With r2SCAN+rVV10, we obtain for Se7 Si3 Te3 Tl8 [P$\bar{1}$] a density of 6.73 g/cm³, an energy above competing phases of 47 meV/atom and a cohesive energy of 3.26 eV/atom.

Calculations on Rb2CdSiO4 [C2221] with HSE yield a calculated band gap of 4.28 eV.

Calculations on Zr$_3$Si$_5$-contacted silicon with 1/3 In occupancy of plane 1 at a doping level of 2.5×10²⁰/cm³ with VASP (PBE) yield an electron barrier of 0.0919 eV, a Fermi level's depth in the slab's own bands of 0.00 eV and a log10 of the p-type contact resistivity of -8.42 Ω cm².

With our DFT code (PBE), we obtain for Cu/Ru(0001) at −1% strain, 200 °C, 100 Pa (remark: counted from water less hydrogen) an energy of adsorbed O of 0.70 eV.